Computed values

vdW-DF2 gives Ba2Cu3O4Cl2 in I4/mmm a formation energy from the elements of -1.83 eV per atom. HSE06+D3 gives bismuthinite (Bi2S3) in Pnma a calculated direct band gap of 1.92 eV. When Bi2S3 (Pnma) is measured, the smallest direct gap is 1.7 eV (electrodeposited film). DFT-r2SCAN predicts that Cr3Si-type V3Ge has an a of 4.746 Å. Experiment gives V3Ge (Pm-3n) a = 4.769 Å (beta-W type (A15), X-ray diffraction). DFT-r2SCAN gives Cs2TeI6 in Fm-3m an energy of cohesion of 2.19 eV per atom.